Computed values

When KLi2AsBr6 (R-3) is calculated with PET-OMAD-S (machine-learned potential) (remark: without LO-TO splitting), the maximum zone-center phonon frequency (no LO-TO splitting) is 291 1/cm.
We ran SevenNet-0 (machine-learned potential) on tetragonal Fe4MgSn6 (No. 121) (remark: without LO-TO splitting) and found that its maximum zone-center phonon frequency (no LO-TO splitting) is 304 1/cm.